Computed values

α-cristobalite SiO2(101) with 4.9 single silanols per nm², loss peak (mostly the C-O stretch of CO bonded to Ru) in the infrared difference spectrum (after less before, reacting groups only, field normal to the surface, 20 cm-1 line width) of the step O-Ru(C5H5)(CO)2* + H2O → O-Ru(OH)(CO)2* + CpH (earlier: RuCpEt(CO)2 binds at O-H and loses Et as C2H6), 1.6 nm² cell; r²SCAN+rVV10 (remark: such values missed their lab check in r2SCAN+rVV10; the product may have lower forms); harmonic vibrational wavenumber ν̃: 2035 cm-1
adsorbed CH₂CHCH on RhAl(110) (mixed Al/Rh termination, Al precoverage 11.9 nm⁻²), supercell area of 1.01 nm²; RPBE//rev-vdW-DF2 (remark: the same calculation in rev-vdW-DF2 missed its lab check on clean surfaces); energy of formation from CH₄(g) and H₂(g): 3.65 eV; adsorption energy penalty vs. the clean surface (positive = weaker binding): -0.65 eV
shorted FeCAP made of (001)-oriented Pca21 Hf₀.₅Zr₀.₅O₂ and (111)-oriented, titanium-terminated TiN electrodes, 8 cation planes thick, ordered alloy, rock-salt TiN strained to fit the film, single domain, polarization counted from cubic fluorite, with Ge in place of all the outermost cations at its top interface, at the top electrode; spin-polarized r²SCAN+rVV10 on geometries relaxed without spin (remark: the same calculation in r2SCAN+rVV10 missed its lab check; an interface reacted; includes any change in the interface's bonding); ferroelectric modulation of the electron barrier height (polarisation away from minus towards the electrode): 0.64 eV
a-GaZnO (Ga:Zn = 2:1), O atom (bonded to 3 Ga; to 2 Ga and 1 Zn without the defect; 1.87 Å from the defect) at an O vacancy (charge +2; the missing O was bonded to 2 Ga and 1 Zn; nearest metals Ga at 2.0 Å, Ga at 2.3 Å, Zn at 2.5 Å, Ga at 3.1 Å and Ga at 3.4 Å); DFT-r2SCAN (remark: not checked against measurements; a learned potential made the glass; includes a lasting rearrangement of the glass; without the cell's charged background, about 0.2 eV higher per unit of positive charge; with the core hole its sign may differ); initial-state O 1s core-level binding energy shift relative to the O average in the defect-free film: 0.91 eV; initial-state oxygen 1s core-electron binding energy minus that of the same atom without the defect: 0.90 eV